DFT results

Sr₂TiPt₄Sn₃ (space group P4̄m2) | r²SCAN | ΔE_f: -0.8 eV per atom